Computed values

* Cl substituting for S beside an empty S site in the other S sublayer of an unsupported 2H-MoS<sub>2</sub> monolayer: HSE06 charge state with the lowest formation energy at midgap E<sub>F</sub> 0.00 e, upper limit of the stable charge-state range 1 e, minimum stable defect charge q<sub>min</sub> -1 e
* ZnEt2 adsorbed on fluorinated α-Al2O3(0001), with 15.3 bridging F per nm², coverage 0.73 per nm², intact: RPA@PBEsol//r2SCAN+rVV10 (remark: not checked against measurements) adsorption energy (negative if bound) -0.24 eV
* amorphous Ga-Zn oxide (Ga:Zn = 2:1), O atom (bonded to 3 Ga; 2.94 Å from the defect) at an O vacancy (charge 0; the missing O was bonded to 3 Ga; nearest metals Ga at 1.4 Å, Ga at 1.6 Å, Ga at 2.3 Å, Ga at 3.4 Å and Zn at 3.4 Å): r2SCAN (remark: such values missed their lab check; a learned potential made the glass) ¹⁷O quadrupole coupling constant (C_Q) 6.31 MHz, electric-field-gradient (EFG) asymmetry η 0.32
* gallium mononitride, Ru replacing Ga (RuGa), most favourable atomic arrangement for each defect charge: HSE06 (remark: not checked against measurements) (+1/0) charge transition level above the VBM at -1.5% hydrostatic volume change 2.457 eV, (+1/0) charge transition level above the VBM at +1.5% hydrostatic volume change 2.429 eV, (+1/0) charge transition level above the VBM at -2% biaxial strain in the (001) plane 2.479 eV, (+1/0) charge transition level above the VBM at +2% biaxial strain in the (001) plane 2.258 eV, ε(+1/0) − E<sub>VBM</sub> for the lowest-energy orientation under [100] uniaxial stress at -1% strain 2.379 eV, ε(+1/0) − E<sub>VBM</sub> for the lowest-energy orientation under [100] uniaxial stress at +1% strain 2.358 eV